MgCdZn₂Se₄ in Cm, monoclinic was studied in PBEsol, where its volume equals 24.6 A^3/atom.
Within HSE06, the MgLa₂SnO₆(112̄0) surface in R3̄, rhombohedral (slab thickness = 11.4 Å) is found to have an ionization energy of 6.90 eV.
the theta-CuGa₂(001) surface in P4/mmm, tetragonal (slab thickness = 11.5 Å) was studied in LDA, where its density of states within about 0.2 eV of the Fermi energy equals 0.392 states/eV per atom.
Within r2SCAN, the point defect Zn_Al in Ti₂WAl in P4/mmm, tetragonal (1/8 substitution) is found to have a substitution energy E_sub of 0.61 eV.
Within r2SCAN, Zr3Ag3S8 in R-3m is found to have a density of states within about 0.4 eV of the Fermi energy of 0.279 states/eV per atom.
Mn substituting for Ru in Ta2W2Ru in I4/mmm (1 in 5) was studied in vdW-DF3-opt2, where its density of states within about 0.4 eV of the Fermi energy equals 0.672 states/eV per atom.
The point defect V_Mo⁰ (next to 6 Te) in WMoS₂SeTe in P3m1, trigonal (calculated in a cell of 36 atoms) was studied in r²SCAN+rVV10, where its calculated gap between the highest occupied and lowest unoccupied levels equals 0.000 eV.
Within r²SCAN+D3(BJ), the point defect Te_As⁰ (site 1 of 3) in Sc₆As₅Te in C2/m, monoclinic (calculated in a cell of 36 atoms) (remark: doubtful: the average over energy may be far from the value at the Fermi level itself, and can even change the other way) is found to have a density of states within about 0.4 eV of the Fermi energy of 0.252 states/eV per atom.